Simulation summary

## wurtzite GaN, Co atom occupying a Ga lattice site (CoGa), charge -1, spin 3/2, about C3v symmetry, nucleus: Ga with 4 N at 1.94 to 1.95 Å, 5.17 Å from the atom with the most spin
DD-PBE0 on HSE06 geometries results
remark: the isotropic part lacks core polarization
isotropic ⁶⁹Ga hyperfine coupling a: 0.73 MHz
axial ⁶⁹Ga hyperfine coupling b (A∥ = a + 2b): 0.20 MHz